- alpha-Ga<sub>2</sub>O<sub>3</sub>, Ti interstitial: hybrid DFT (HSE06) shortest Ti–O separation, defect charge +3 2.00 Å, shortest Ti–O separation, defect charge +2 2.00 Å
- polar orthorhombic ZrO<sub>2</sub>, Ti at the Zr position: DD-RSH-CAM shortest Ti–O separation, defect charge -2 2.16 Å, distance of the Ti atom from the lattice site, charge -2 0.06 Å
- ferroelectric TaLiO<sub>3</sub> in R3c, Ti at the Li position: hybrid DFT (HSE06) shortest Ti–O separation, defect charge 0 2.10 Å, distance of the Ti atom from the lattice site, charge 0 0.37 Å, shortest Ti–O separation, defect charge -1 2.07 Å, distance of the Ti atom from the lattice site, charge -1 0.38 Å
- monoclinic HfO<sub>2</sub>, Ti at the Hf position: DD-RSH-CAM (remark: this charge state isn't settled) shortest Ti–O separation, defect charge -2 2.13 Å, distance of the Ti atom from the lattice site, charge -2 0.05 Å
- A-type La<sub>2</sub>O<sub>3</sub>, Ti at the La position: hybrid DFT (HSE06) shortest Ti–O separation, defect charge +1 1.82 Å, distance of the Ti atom from the lattice site, charge +1 0.75 Å, shortest Ti–O separation, defect charge 0 1.89 Å, distance of the Ti atom from the lattice site, charge 0 0.62 Å, shortest Ti–O separation, defect charge -1 1.94 Å, distance of the Ti atom from the lattice site, charge -1 0.94 Å
- alpha-Al<sub>2</sub>O<sub>3</sub>, Ti at the Al position: hybrid DFT (HSE06) (remark: this charge state isn't settled) shortest Ti–O separation, defect charge +1 1.86 Å, distance of the Ti atom from the lattice site, charge +1 0.04 Å, shortest Ti–O separation, defect charge 0 1.91 Å, distance of the Ti atom from the lattice site, charge 0 0.05 Å, shortest Ti–O separation, defect charge -1 2.02 Å, distance of the Ti atom from the lattice site, charge -1 0.08 Å
- GaInZnO<sub>4</sub> in R3m, Ti at the In position: DD-RSH-CAM shortest Ti–O separation, defect charge +1 1.95 Å, distance of the Ti atom from the lattice site, charge +1 0.06 Å, shortest Ti–O separation, defect charge 0 2.10 Å, distance of the Ti atom from the lattice site, charge 0 0.01 Å